Formula & Symmetry & System & Functional & Remark & Transition level (+3/+1) above E$_v$ [eV] & Transition level (+3/+1) below E$_c$ [eV] & Transition level (+1/-1) above E$_v$ [eV] & Transition level (+1/-1) below E$_c$ [eV] \\
\hline
Ca1 Hf1 O7 Ti2 & P-1 & Al replacing Hf, atomic position 2i: 0.5, 0.76, 0.97 & HSE06 & further charges may be stable & 1.27 & 3.36 & 1.52 & 3.11 \\